Computed values

## antimony tritelluride (Sb₂Te₃) (R3̄m), tetradymite structure, in tension along [2-1-10], other stresses relaxed
r2SCAN+rVV10 results
remark: past the first instability in r2SCAN+rVV10
shortest Sb–Te bond length at peak stress among bonds present in the unstrained crystal: 2.96 angstrom
longest Sb-Te distance at maximum stress among pairs that are neighbours in the undeformed lattice: 3.35 angstrom